Calculated properties

PdIr in R-3m, rhombohedral, (10-11)-oriented surface, film 7.1 angstroms in thickness / r2SCAN meta-GGA / work function: 5.06 eV